DFT results

[revPBE] rock-salt SrSe in Fm-3m: hole eff. mass (directional harmonic avg.) = 0.455 mₑ